First-principles data

rhombohedral Hf3InRh4 (R-3m)
functional: DFT (r2SCAN)
a-axis lattice constant: 4.575 angstrom
lattice parameter c: 22.67 angstrom